Simulation summary

compound	space group	method	remark	enthalpy of formation [eV atom⁻¹]
Cu2HgTiS4	I-42m, no. 121	r2SCAN+rVV10	-	-0.77
BaSr3Pd	Pm-3m, no. 221	PBEsol	-	-0.25
Al4As3Bi	P-43m, no. 215	PBEsol	-	-0.25
Nb4GeC2Sb	P-6m2	r2SCAN	-	-0.56
W2PtRu	Amm2, no. 38	vdW-DF3-opt2	doubtful: it includes the strain energy of another functional's geometry	-0.05
ZrAuAg2	I4/mmm, no. 139	LDA	doubtful: it includes the strain energy of another functional's geometry	-0.22
Li3NbSe2Te2	Cmm2	PBEsol	-	-0.78
Cu2GeO3	Cc, no. 9	LDA	doubtful: it includes the strain energy of another functional's geometry	-1.07
Ti2SiGe	Cmmm	PBEsol	-	-0.58
ZnAlPSe	R3m, no. 160	LDA	-	-0.63
Mg4ZnCd3Al4	P-43m	LDA	doubtful: it includes the strain energy of another functional's geometry	0.08
CsMgBeI5	P1, no. 1	LDA	doubtful: it includes the strain energy of another functional's geometry	-1.28
ZrTi5Te4	Cmmm, no. 65	PET-OMAD-S (machine-learned potential)	doubtful: it includes the strain energy of another functional's geometry	-0.57
TlSnGaF6	P3, no. 143	rVV10	-	-2.43
VMoO5	P4/n, no. 85	rVV10	-	-2.30
HgIn2SeTe3	P1, no. 1	PBEsol	-	-0.30